{"formula": "CdCl2", "sg": "#136", "case": "gap: HSE06", "xc": "the Bethe-Salpeter equation (on r2SCAN's bands, from HSE06's gap)", "first bright exciton energy (based on the HSE06 gap) [eV]": 3.99}
{"formula": "Al8O7Cl8", "sg": "#35", "case": "gap: HSE06", "xc": "the Bethe-Salpeter equation (on r2SCAN's bands, from HSE06's gap)", "first bright exciton energy (based on the HSE06 gap) [eV]": 3.88}
{"formula": "Rb31Ga(BF4)2Br24Cl6", "sg": "R3m", "case": "gap: HSE06", "xc": "the Bethe-Salpeter equation (on r2SCAN's bands, from HSE06's gap)", "first bright exciton energy (based on the HSE06 gap) [eV]": 3.40}
{"formula": "AlNaO2", "sg": "#8", "case": "gap: HSE06", "xc": "the Bethe-Salpeter equation (on r2SCAN's bands, from HSE06's gap)", "first bright exciton energy (based on the HSE06 gap) [eV]": 4.55}
{"formula": "Sn3SiO12P2", "sg": "#1", "case": "gap: HSE06", "xc": "the Bethe-Salpeter equation (on r2SCAN's bands, from HSE06's gap)", "first bright exciton energy (based on the HSE06 gap) [eV]": 4.34}
{"formula": "Cs2GeCl4", "sg": "#62", "case": "gap: HSE06", "xc": "the Bethe-Salpeter equation (on r2SCAN's bands, from HSE06's gap)", "first bright exciton energy (based on the HSE06 gap) [eV]": 3.36}
{"formula": "orthorhombic InLiS2", "case": "gap: HSE06", "xc": "the Bethe-Salpeter equation (on r2SCAN's bands, from HSE06's gap)", "first bright exciton energy (based on the HSE06 gap) [eV]": 3.15}